Calculated properties

- interstitial F at an asymmetric Σ75 (3 -4 0)/(2 -11 10) GB in fcc Cu, 52.2°, ML-potential energy ranking 33 of 62 (1 = lowest energy), solute loading 1.04 atoms per nm²: LAK + Landauer transport (remark: the same calculation in r2SCAN missed its lab check on pure metals' clean boundaries; the solute changed the boundary's structure) segregation-induced change in GB specific resistance 0.090 fΩ m², resistance-area product 0.292 fΩ m², mean electron reflection probability 25.4 %, Landauer conductance per unit cross-sectional area 0.8703 ×10¹⁵ S/m²
- Cl at the Σ = 5 (210)[001] symmetric tilt grain boundary in bcc Mo, dopant on Mo site, 1.13 dopant atoms/nm²: PBEsol + Landauer transport (remark: the same calculation in r2SCAN missed its lab check on pure metals' clean boundaries; may not be converged) segregation-induced change in GB specific resistance -0.047 fΩ m², resistance-area product 0.861 fΩ m², mean electron reflection probability 51.9 %, Landauer conductance per unit cross-sectional area 0.6026 ×10¹⁵ S/m²
- Co at the Σ7 (0001) twist grain boundary in hcp Ru, substituting for Ru, 2.26 solute atoms per nm²: LDA + Landauer transport (remark: the same calculation in r2SCAN missed its lab check on pure metals' clean boundaries; what a magnetic solute adds depends strongly on the functional; the functionals differ on the solute's moment; may not be converged; its magnetic state is unsure) segregation-induced change in GB specific resistance -0.013 fΩ m², resistance-area product 0.609 fΩ m², mean electron reflection probability 50.6 %, Landauer conductance per unit cross-sectional area 0.8309 ×10¹⁵ S/m²